[r2SCAN] La8P3NS3 in R-3m, As substituting for P, 1 in 6: lattice constant a = 8.394 Å, lattice constant c = 20.37 Å, mean distance from the doped site to its 6 nearest neighbours = 2.992 Å, change in volume per atom = 0.537 %
[optPBE-vdW] W2LuYN6 in C2/c: hole mass (harmonic mean over directions) = 0.932 m_e